With DFT-PBEsol, we obtain for ordered Ge0.5Si0.5O2 [#173] (P3 ordering, 100% unlike pairs) (remark: doubtful: it includes the strain energy of another functional's geometry) an energy relative to the P321 ordering of 8.156 meV atom⁻¹.